Computed values

Compound	Space group	System	expt.	Method	Remark	Result
orthorhombic YPdGa	Pnma, orthorhombic	(001) facet, 15.0 Å thick film	-	r2SCAN+SOC	-	density of states within about 0.2 eV of the Fermi level 0.557 states/eV per atom
monoclinic RhBi₂	-	-	-	r2SCAN	-	shortest distance between two atoms 2.691 Å
A15 trichromium silicide	-	-	-	r2SCAN	-	density of states within about 0.4 eV of the Fermi level 0.649 states/eV per atom
Zr4TaC4	I4/m	(100) surface, 14.5 Å film	-	HISS	-	density of states within about 0.2 eV of the Fermi level 0.355 states/eV per atom
YTaO4	Pmn21	(100) surface, 7.1 Å film	-	PBEsol	-	ionization energy 5.72 eV
CuMn2InSe4	I-42m	neutral O interstitial, 32-atom cell	-	PBEsol	-	largest shift of a host atom 0.543 Å
tetragonal Rb₂KTcO₄	I4̄, tetragonal	(100) facet, 12.7 Å thick film	-	WC	doubtful: it includes the strain energy of another functional's geometry	surface energy 0.24 J/m2
cubic Au₂Al	Fm3̄m, cubic	(110) facet, 8.5 Å thick film	bulk Au2Al (phase not stated): band gap = 0 eV (metallic, no gap)	r2SCAN+SOC	-	calculated band gap 0.00 eV